Calculated properties

## an adatom of Y on free-standing monolayer h-BN
rev-vdW-DF2 results
remark: such values missed their lab check
(2+/+) thermodynamic transition level above the valence band edge: -1.16 eV
vacuum-referenced (+2/+1) charge transition level: -7.14 eV
(+/0) thermodynamic transition level above the valence band edge: 1.82 eV
vacuum-referenced (+1/0) charge transition level: -4.16 eV